DFT results

RPBE//rev-vdW-DF2 gives HI on the (321) surface of molybdenum precovered with 5.4 iodine atoms per nm² (simulation cell of 1.11 nm² in the surface plane) (remark: the same calculation in rev-vdW-DF2 missed its lab check on clean surfaces; it binds differently on the clean surface) a change in adsorption energy from the clean surface (positive if weaker) of 0.58 eV.
RPBE//rev-vdW-DF2 predicts that adsorbed CH3CH2OH on Ru(0001) with preadsorbed CH3 at 5.9 per nm² (simulation cell of 1.02 nm² in the surface plane) (remark: the same calculation in rev-vdW-DF2 missed its lab check on clean surfaces; it binds differently on the clean surface) has a change in adsorption energy from the clean surface (positive if weaker) of 0.32 eV.
rev-vdW-DF2 gives Si2H6 adsorbed on Si-terminated NbSi2(10-12) precovered with 7.8 CH3 per nm² (1.53 nm² cell) (remark: this method missed its lab check on clean surfaces; the surface itself rearranges; an adsorbed state may be short-lived; it may split as it lands; may include a further rebuilding of the surface; it binds differently on the clean surface) a change in adsorption energy from the clean surface (positive if weaker) of 0.70 eV.
rev-vdW-DF2 predicts that HCl adsorbed on Ni-terminated δ-Ni2Si(100) (axes b < a < c) precovered with 2.9 PF3 per nm² (1.05 nm² cell) (remark: this method missed its lab check on clean surfaces; an adsorbed state may be short-lived) has a change in adsorption energy from the clean surface (positive if weaker) of -0.03 eV.
RPBE//rev-vdW-DF2 gives atomic hydrogen on Ir(111) at a preadsorbed hfac coverage of 2.5 nm⁻² (1.61 nm² cell, hfac: hexafluoroacetylacetonate) (remark: the same calculation in rev-vdW-DF2 missed its lab check on clean surfaces; the clean surface's cell may differ in width) a change in adsorption energy from the clean surface (positive if weaker) of 0.12 eV.
rev-vdW-DF2 gives CH2OH* on hfac-precovered Rh(111) (1.3 hfac/nm²) (1.57 nm² cell, hfac: hexafluoroacetylacetonate) (remark: this method missed its lab check on clean surfaces; the clean surface's cell may differ in width) a change in adsorption energy from the clean surface (positive if weaker) of -0.35 eV.
r²SCAN+rVV10//rev-vdW-DF2 predicts that AlI3(ads) on (Al,Co)-terminated CoAl(110) with CH2CHCH2(ads) already present at 3.3 nm⁻² (simulation cell of 0.91 nm² in the surface plane) (remark: the same calculation in rev-vdW-DF2 missed its lab check on clean surfaces; an adsorbate has partly split; it may split as it lands; a ligand has nearly left the adsorbed molecule; the slab's lower magnetic state isn't used) has a change in adsorption energy from the clean surface (positive if weaker) of 1.38 eV.
optB88-vdW//rev-vdW-DF2 gives adsorbed MoCl4 on the Si-terminated (110) surface of Mo3Si at a preadsorbed Si coverage of 8.9 atoms nm⁻² (simulation cell of 1.35 nm² in the surface plane) (remark: the same calculation in rev-vdW-DF2 missed its lab check on clean surfaces; it may split as it lands) a change in adsorption energy from the clean surface (positive if weaker) of 1.08 eV.
rev-vdW-DF2 predicts that SiH2Cl2 adsorbed on Si-terminated CoSi2(111) precovered with 2.7 Me-amd per nm² (1.49 nm² cell, Me-amd: N,N'-dimethylacetamidinate) (remark: this method missed its lab check on clean surfaces; the layer has a lower arrangement that the search missed; the clean surface's cell may differ in width) has a change in adsorption energy from the clean surface (positive if weaker) of -0.41 eV.
optB88-vdW//rev-vdW-DF2 predicts that AlH(CH3) on NiAl(110), Al/Ni-terminated, precovered with EtCp at 3.0 nm⁻² (simulation cell of 1.64 nm² in the surface plane) (remark: the same calculation in rev-vdW-DF2 missed its lab check on clean surfaces; an adsorbed state may be short-lived; the clean surface's cell may differ in width) has a change in adsorption energy from the clean surface (positive if weaker) of 0.60 eV.